First-principles data

Within PBEsol, TiScC₂ in #166 (uniaxially strained by -2% along [0001]) is found to have a N(E) within ~0.2 eV of E_F of 0.438 states/eV per atom, an average v_F of 5.662 10⁵ m/s, an energy relative to the unstrained structure of 3.701 meV per atom and a uniaxial tensile stress (negative in compression) of -5.074 GPa. Within PET-OMat-S (machine-learned potential), Mg4SSeTe2 in P3m1 is found to have a Voigt–Reuss–Hill shear modulus of 13.62 GPa, an isotropic Young's modulus in the Voigt–Reuss–Hill (VRH) scheme of 36.65 GPa, an elastic stiffness constant C11 of 59.04 GPa, an elastic stiffness constant C12 of 32.17 GPa, an elastic stiffness constant C13 of 27.81 GPa and an elastic stiffness constant C33 of 61.95 GPa. Within CHGNet 0.3.0 (machine-learned potential), Si₂CGe in #8 (ε_biax = +2% in the (001) plane) is found to have an energy relative to the unstrained structure of 5.834 meV per atom and an average in-plane stress (tensile positive) of 3.125 GPa. Within revTPSS, VTa₂C₃ in #139 (ε_biax = +0.75% in the (001) plane) is found to have a N(E) within ~0.2 eV of E_F of 0.411 states/eV per atom, an energy relative to the unstrained structure of 2.641 meV per atom and an average in-plane stress (tensile positive) of 5.985 GPa.